Calculated properties

crystal	system	theory	remark	position of the vertical +2 → +1 level above the top of the valence band of GaN [eV]	lattice relaxation energy following the vertical +2 → +1 transition [eV]	position of the vertical +1 → +2 level above the top of the valence band of GaN [eV]	lattice relaxation energy following the vertical +1 → +2 transition [eV]	ΔQ (+2/+1) [amu^½ Å]
N vacancy near the interface of a SiO$_2$ layer on the polar faces of GaN	GaN side of interface 2, the N-face (000$\bar{1}$) of GaN facing SiO$_2$, 5.9 Å in, 4 Ga neighbours	HSE06	one site in one model; a metastable level; this method missed its lab check	1.39	0.93	-0.30	0.75	3.8